triclinic K₂Ba₂W₃O₁₂ [P1] by r²SCAN -> mass per unit volume 4.64 g/cm^3, cohesive energy Ec 5.99 eV/atom
rhombohedral NaMgSb [R3̄m] by optB86b-vdW -> mass per unit volume 3.30 g/cm^3
tetragonal SrPd₃P [P4/nmm] by r²SCAN -> mass per unit volume 7.82 g/cm^3, cohesive energy Ec 4.34 eV/atom, density of states at the Fermi energy 0.46 per eV per atom
Os2VAl [P4/mmm] by r²SCAN -> mass per unit volume 14.12 g/cm^3, energy relative to competing phases 59 meV atom⁻¹, cohesive energy Ec 6.64 eV/atom, density of states at the Fermi energy 0.30 per eV per atom
monoclinic Li₃Ni₄Al₃O₁₀ [P2/m] by r2SCAN+U -> mass per unit volume 4.81 g/cm^3, energy relative to competing phases 10 meV atom⁻¹
monoclinic TiAs₂S₅ [C2] by vdW-DF-cx -> mass per unit volume 3.56 g/cm^3, energy relative to competing phases 39 meV atom⁻¹
cubic MgZrCu₂ [Fm3̄m] by GGA-PBE -> mass per unit volume 6.17 g/cm^3, energy relative to competing phases -34 meV atom⁻¹, cohesive energy Ec 3.88 eV/atom, density of states at the Fermi energy 0.43 per eV per atom
triclinic CuAuBr₄ [P1̄] by r2SCAN+rVV10 -> mass per unit volume 5.80 g/cm^3, energy relative to competing phases 12 meV atom⁻¹, cohesive energy Ec 2.59 eV/atom
rhombohedral Cu₂NiO₄ [R3m] by r²SCAN -> mass per unit volume 6.04 g/cm^3, energy relative to competing phases 50 meV atom⁻¹, cohesive energy Ec 4.19 eV/atom, density of states at the Fermi energy 0.26 per eV per atom
tetragonal Mg₂SiS₄ [I4̄] by GGA-PBE -> mass per unit volume 2.13 g/cm^3, energy relative to competing phases 80 meV atom⁻¹, cohesive energy Ec 3.89 eV/atom
orthorhombic NO₂ [Cmc2₁] by r2SCAN+D4 -> mass per unit volume 1.92 g/cm^3, energy relative to competing phases 85 meV atom⁻¹ [measured: NO2 (solid, Im-3): density 1.979 g/cm³ (78 K)]
monoclinic TlRhZrS₄ [C2/c] by r2SCAN+rVV10 -> mass per unit volume 5.79 g/cm^3, energy relative to competing phases 106 meV atom⁻¹, cohesive energy Ec 4.80 eV/atom
tetragonal TlAgCd₂Se₄ [I4̄2m] by r2SCAN+rVV10 -> mass per unit volume 6.20 g/cm^3, energy relative to competing phases 20 meV atom⁻¹, cohesive energy Ec 2.84 eV/atom
orthorhombic TaPO₂N₂ [Fdd2] by r2SCAN+rVV10 -> mass per unit volume 7.44 g/cm^3, energy relative to competing phases -8 meV atom⁻¹, cohesive energy Ec 6.36 eV/atom
hexagonal AlVN₂ [P6₃/mmc] by r²SCAN -> mass per unit volume 5.30 g/cm^3, energy relative to competing phases 127 meV atom⁻¹, cohesive energy Ec 5.83 eV/atom
Cu5Ge2S7 [C2] by GGA-PBE -> mass per unit volume 4.37 g/cm^3, energy relative to competing phases -32 meV atom⁻¹, cohesive energy Ec 3.66 eV/atom, density of states at the Fermi energy 0.41 per eV per atom